HSE06 predicts that the (100) surface of CdZn$_2$Te$_3$ in Cmc2$_1$ (6.6 Å film) has an average nearest-neighbor distance of 2.630 Å, a slab thickness between the outermost nuclei of 4.931 Å and a minimum interatomic distance of 2.578 Å.